Simulation summary

Q: What does DFT (r2SCAN) give for the neutral V_N defect (2-fold site) in BaN3Cl [P2_1/m, monoclinic] (supercell of 30 atoms)?
A: The net magnetic moment of the simulation cell (spin only) is 1 μB.

Task: estimate the vdW-DF2 result for a film with its surfaces parallel to the (100) planes of Ca2AgIn (approximately 10 Å thick, {110} in cubic notation, with barium replacing the outermost calcium).
Answer: calculated energy gap 0.00 eV